Calculated properties

SbS2 (C2/m) by DSH -> theoretical band gap 1.80 eV
Lu2PdCu (Pmc21) by HSE06 -> theoretical band gap 0.00 eV
(11-20)-oriented LaAuGe surface (P-6m2), 6.6 Å thick film by r²SCAN+SOC -> theoretical band gap 0.00 eV
Pt2Pd6AsP (Cm) by PBEsol -> theoretical band gap 0.00 eV
AuZn5 (P21/m) by HSE12s -> theoretical band gap 0.00 eV
Mg4ZnS3Se2 (Cm) by HSE06 -> theoretical band gap 3.59 eV
CrAlB (P2/m) by HSE06 -> theoretical band gap 0.00 eV
HfSc5Ru8In2 (P2/m) by HSE06 -> theoretical band gap 0.00 eV
Co2Ni3Al2 (C2/m) by HSE06 -> theoretical band gap 0.00 eV
Hf2TaTe6 (C2/m) by HISS -> theoretical band gap 0.00 eV
(11-20)-oriented MgCd2ZnSe4 surface (P3m1), 10.5 Å thick film by r2SCAN -> theoretical band gap 2.21 eV
ScPd4Au5 (P-1) by r2SCAN -> theoretical band gap 0.00 eV
YAgPb2S4 (P2/m) by HSE06 -> theoretical band gap 1.71 eV
CoPd, (0001)-oriented film, film thickness ~8 Å, {111}-oriented with respect to the parent cubic axes, Ru in place of the outermost Pd by PBEsol -> theoretical band gap 0.00 eV
Ti4C3Bi (R-3m) by HSE06 -> theoretical band gap 0.00 eV
(001)-oriented IrAsTe surface (P213), 6.2 Å thick film by BLYP -> theoretical band gap 0.46 eV